Calculated properties

amorphous InGaZnO4, O atom (bonded to 1 In, 1 Ga and 1 Zn; 3.67 Å from the defect) at interstitial H (charge -1; as H on metal; nearest metals Zn at 1.7 Å, Zn at 1.8 Å, Ga at 3.0 Å, Ga at 3.0 Å and Zn at 3.2 Å) | LAK on r²SCAN geometries (remark: such values missed their lab check; a learned potential made the glass; usually not the lowest form at this charge) | electric quadrupole coupling constant C_Q of the O-17 nucleus: 4.25 MHz